Simulation summary

Formula  Symmetry  System  Functional  Calculated bandgap [eV]
CoRuZrSc(110)  P4mm, #99  t_film = 4.5 Å  r2SCAN meta-GGA  0.00
SmLu3S8  P1  -  TASK  0.00
ZnTiN2  Pna21  (010) surface, 6.5 Å film  GGA-PBEsol  1.72
Pd2CaGeSi(100)  I4mm, #107  t_film = 6.3 Å  HSEsol+SOC  0.00